* gaseous AlCl(PH3), name: chloro(phosphine)aluminium: binary-encounter-Bethe (BEB) theory on G0W0 levels//ωB97X-D3(BJ) (remark: not checked against measurements) electron energy at the ionization cross section maximum 56 eV
* gas-phase formation of Ta(CH3O)2I3 and HI from Ta(CH3O)I4 and CH3OH by protonolysis: transition-state theory with Eckart tunneling on PBE0-D3(BJ)//ωB97X-D3(BJ) (remark: the same calculation in ωB97M-V missed its lab check on rates) log10 of the high-pressure-limit rate constant (cm³ molecule⁻¹ s⁻¹) at 100 °C -14.0, log10 of the high-pressure-limit rate constant (cm³ molecule⁻¹ s⁻¹) at 200 °C -14.2, log10 of the high-pressure-limit rate constant (cm³ molecule⁻¹ s⁻¹) at 300 °C -14.3, log10 of the high-pressure-limit rate constant (cm³ molecule⁻¹ s⁻¹) at 400 °C -14.3
* cubic diamond (carbon), substitutional arsenic adjacent to interstitial carbon, charge +2, C1 but nearly Cs symmetry: r²SCAN shortest C–C bond length at the defect 1.299 angstrom, net μ_spin 1 Bohr magnetons
* gaseous Si(OMe)3(OEt), name: ethoxytrimethoxysilane: G0W0@ωB97X-D3(BJ)//ωB97X-D3(BJ) (remark: not checked against measurements) BE of occupied level 14 (levels counted from the highest, degeneracies grouped) 20.7 eV, BE of occupied level 15 (levels counted from the highest, degeneracies grouped) 22.5 eV, BE of occupied level 16 (levels counted from the highest, degeneracies grouped) 24.2 eV, BE of occupied level 17 (levels counted from the highest, degeneracies grouped) 30.9 eV, BE of occupied level 18 (levels counted from the highest, degeneracies grouped) 32.0 eV